Simulation summary

Lu3Pd4 in R-3, after r2SCAN structural relaxation / PBEsol + Boltzmann transport with a constant mean free path (remark: the same calculation in r2SCAN missed its lab check; the mean Hall coefficient's sign depends on the scattering that is assumed) / ordinary RH at 295 K (H ∥ a, low-field limit, negative if electron-like): 1.87 ×10⁻¹⁰ m³/C / initial slope dρ_H/dB of the ordinary Hall resistivity at 295 K for B ∥ c (negative if electron-like): 1.01 ×10⁻¹⁰ m³/C / ordinary Hall coefficient R0 in the weak-field limit at 295 K, averaged over directions (negative for electron-like carriers): 1.58 ×10⁻¹⁰ m³/C
amorphous HfO2 with 6.7×10¹⁴ OH/cm², acetylacetone (enol) adsorbed, 1.19 nm² supercell / optB88-vdW//r²SCAN+rVV10 (remark: not checked against measurements; one patch of a glass that a learned potential made) / adsorption energy for molecular (undissociated) adsorption, negative if favorable: -1.46 eV
acac(ads) + CH3CH2OH(ads) → Hacac(ads) + CH3CH2O(ads) on Rh(111), Hacac: acetylacetone (enol), acac: acetylacetonate / rev-vdW-DF2 (remark: this method missed its lab check; a lower minimum lies just before the saddle) / activation barrier with respect to the separately adsorbed reactants: 0.11 eV
a-InGaZnO4, In atom (bonded to 5 O; 3.49 Å from the defect) at an O vacancy (charge +2; the missing O was bonded to 2 Ga and 1 Zn; nearest metals Zn at 1.6 Å, Ga at 2.3 Å, Ga at 2.3 Å, Ga at 2.6 Å and Ga at 3.2 Å) / DFT (r2SCAN) (remark: not checked against measurements; a learned potential made the glass; without the cell's charged background, about 0.2 eV higher per unit of positive charge; with the core hole its sign may differ) / In 1s binding energy shift in the initial-state approximation, relative to the In mean in the pristine film: 0.04 eV / initial-state contribution to the In 1s binding energy shift, referenced to the same atom with no defect present: -0.12 eV